Crystal & System & Theory & Shortest interfacial As-In bond, adsorbate As to substrate In [Å] & Largest Δr(As–H) upon adsorption [Å] \\
\hline
AsH$_{3}$ adsorbate on bixbyite In$_{2}$O$_{3}$(111) bearing 3.4 bridging F per nm² from fluorination & undissociated, 0.56 molecules/nm² & r2SCAN+rVV10 & 2.84 & -0.019 \\